Computed values

## ytterbium oxybromide (P4/nmm, no. 129)
HSE06 hybrid DFT results
optical permittivity ε_opt: 3.94
n: 1.98
Δn: 0.152
reflectivity below the band gap: 0.109
electronic dipole polarizability: 6.89 Å³ per formula unit

## SrSiP₂ (I4̄2d, no. 122), electron transport
HSE06 + spin-orbit coupling results
Seebeck coefficient at room temperature and a carrier concentration of 1e+18 cm⁻³: -544 μV K⁻¹
Seebeck coefficient at room temperature and a carrier concentration of 1e+19 cm⁻³: -358 μV K⁻¹
Seebeck coefficient at room temperature and a carrier concentration of 1e+20 cm⁻³: -210 μV K⁻¹
Seebeck coefficient at room temperature and a carrier concentration of 1e+21 cm⁻³: -82 μV K⁻¹

## SrGaAlSe₄ (strontium gallium aluminum selenide) (P4/nbm, no. 125)
r²SCAN+rVV10 results
remark: without LO-TO splitting
highest Γ-point phonon frequency: 405 cm⁻¹

## zirconium pentatelluride (Cm, no. 8)
r2SCAN meta-GGA results
refractive index n for polarisation along θ = 1° from z, φ = 180° from x: 2.783
n (E ∥ b): 5.279
refractive index n for polarisation along θ = 89° from z, φ = 0° from x: 5.394